Compound & Space group & System & Theory & Remark & Result \\
\hline
amorphous SiO$_2$ with 4.1 OH/nm² & - & reaction [C4H12NSi]* + Ru(dmbd)(CO)3 → [C4H12NSi]Ru(dmbd)(CO)2* + CO (Ru(dmbd)(CO)3 = tricarbonyl(2,3-dimethylbutadiene)ruthenium) at a full inhibitor layer of bis(dimethylamino)dimethylsilane (bound by SiMe2(NMe2)2 + H* → SiC4H12N* + C2H7N; 2.1 per nm²), cell footprint 1.45 nm² & ωB97M-V//r²SCAN+rVV10 & not checked against measurements; an unconfirmed saddle; one patch of a glass that a learned potential made; the slab has a lower form & TS energy relative to separated reactants 1.05 eV; surface reaction barrier starting from the adsorbed state 1.86 eV \\
O vacancy near the o-Hf$_{0.5}$Zr$_{0.5}$O$_2$(100)/a-SiO$_2$ interface & - & 1.8 Å into the amorphous SiO2 from interface 1, total charge 0, reaction: Si-Si + a free H atom → Si• + H-Si, or a bridge of H & r²SCAN & one path at one site in one model; an end point may not be fully relaxed; may include a change elsewhere in the stack; the path dips below its end; not checked against measurements & energy of the final state relative to the neutral site alone and a free H atom -0.48 eV \\
pair of neutral Mn and La atoms in vacuum & - & most stable electronic state found, E = 0 for the dissociated atoms & scalar-relativistic Hartree-Fock & not checked against measurements & pair potential V(r) at r = 0.7 Å 663.2 eV; pair potential V(r) at r = 0.8 Å 403.8 eV; pair potential V(r) at r = 0.9 Å 245.4 eV; pair potential V(r) at r = 1 Å 152.1 eV; pair potential V(r) at r = 1.1 Å 97.19 eV; pair potential V(r) at r = 1.2 Å 63.87 eV \\
splitting of surface-bound AlH(acac) into AlH* and acac* at Cu(111) & - & acac: acetylacetonate & optB88-vdW//rev-vdW-DF2 & this method puts whole depositions too far uphill & reaction energy with each species adsorbed separately 2.04 eV \\
Cl-covered AlN(10$\bar{1}$0) at a coverage of 6.5 Cl atoms/nm², starting from the clean surface & - & reaction Cl(g) → Cl(surface), simulation cell with a 0.93 nm² cross-section parallel to the surface & HSE06//r²SCAN+rVV10 & not checked against measurements; a rebuilt layer, which a real surface needn't reach & ΔE$_r$ averaged over coverage from 0 to this value -3.41 eV \\
the gas-phase dissociative ionization e⁻ + RuCl(CO) → RuCl⁺ + CO + 2 e⁻ & - & - & ωB97M-V//ωB97X-D3(BJ) & not checked against measurements; a ground state's spin is unsure & thermochemical reaction threshold ΔE(0 K) 9.84 eV \\
a regular C-C bond near the interface of SiO2 on the polar faces of 4H-SiC (model 4) & - & 1.1 Å into the 4H-SiC from interface 1, the Si face, (0001), of 4H-SiC against SiO2, total charge 0, reaction: C-C + HCl → C-Cl + H-C & RPBE & one path at one site in one model; not checked against measurements & activation energy of the forward reaction 4.36 eV \\
Cu3Al & Pmmn & antisite disorder, long-range order parameter 0.00, where 1 is ordered and 0 random, atoms at rest, averaged over directions & r²SCAN + Kubo-Greenwood on PBEsol geometries & not checked against measurements; over 15% unsure, as the sampled cells differ & residual (zero-temperature) resistivity 24.8 micro-ohm cm \\
cubic ruthenium aluminide & Pm$\bar{3}$m & Re at the Ru position & PBEsol & not checked against measurements; it's magnetic in only some functionals & defect formation energy relative to the lowest-energy Re site at the Ru-rich limit where a native defect becomes spontaneous 2.50 eV; defect formation energy relative to the lowest-energy Re site at the Al-rich limit where a native defect becomes spontaneous 0.22 eV; ΔE$_f$ relative to the most stable Re site (midpoint chemical potentials) 1.36 eV \\
pristine W(110) compared to a-SiO$_2$ with a surface OH density of 4.1 per nm² & - & initial uptake of tetrakis(ethylmethylamido)hafnium after the inhibitor acetic acid (100 Pa; a layer with a one-molecule gap in each cell wherever it stays), gas-phase precursor at a pressure of 10 Pa & transition-state theory on r²SCAN+rVV10 (no better than guessing on published processes) & this method missed its lab check on sticking probabilities; first steps on ideal surfaces, not a film's selectivity; one patch of a glass that a learned potential made; the slab has a lower form; this approach missed its lab check on selectivity; uptake on SiO2 is rough; uptake on W(110) is rough & log10 of the uptake rate ratio of W(110) to SiO$_2$ at 150 °C -21.8; log10 of the uptake rate ratio of W(110) to SiO$_2$ at 250 °C -17.5 \\
pair of neutral Rh and Pt atoms in vacuum & - & lowest state found, head-on (180° c.m. scattering), c.m. energies & scalar-relativistic CCSD(T) & not checked against measurements; lacks spin-orbit coupling, which matters here & classical turning point at 1 eV 1.843 angstrom; classical turning point at 3 eV 1.773 angstrom; classical turning point at 10 eV 1.630 angstrom; classical turning point at 30 eV 1.440 angstrom; classical turning point at 100 eV 1.194 angstrom \\
gaseous SnH3(NHtBu) & - & name: (tert-butylamido)trihydridotin & ωB97M-V//ωB97X-D3(BJ) & not checked against measurements; the ion is at best metastable & electron affinity (adiabatic) -0.30 eV; negative-ion vertical detachment energy 1.18 eV \\